| formula | system | functional | remark | isotropic ⁶⁷Zn hyperfine coupling a [MHz] | axial ⁶⁷Zn hyperfine coupling b (A∥ = a + 2b) [MHz] |
|---|---|---|---|---|---|
| zinc oxide | nitrogen substitutional on oxygen complexed with a sulfur substitutional on oxygen (NO–SO), charge 0, spin 1/2, about Cs symmetry, nucleus: Zn with 2 O at 1.95 Å, 1 N at 1.98 Å and 1 S at 2.26 Å, 1.98 Å from the atom with the most spin | r2SCAN on HSE06 geometries | the isotropic part lacks core polarization | -21.3 | 6.00 |